Simulation summary

Calculations on a sheet of γ-GaSe [R3m] (2 layers) with HSE06@PBE yield an E$_{vac}$ − E$_{VBM}$ of 5.9 eV. When GaSe (phase not stated) is measured, the ionisation energy is 5.4 eV.
Calculations on the (010) face of indium gallium phosphide In$_3$GaP$_4$ [#8] (10.2 Å thick film) with r2SCAN+rVV10 yield an E$_{vac}$ − E$_{VBM}$ of 5.4 eV.
Calculations on a (001)-oriented slab of hafnia (around 8 angstroms thick, outermost oxygen swapped out for selenium) with PBE yield an E$_{vac}$ − E$_{VBM}$ of 5.7 eV.
Calculations on a two-dimensional structure of germanium monoselenide (+0.75% in-plane biaxial strain) with HSEsol yield an E$_{vac}$ − E$_{VBM}$ of 5.2 eV.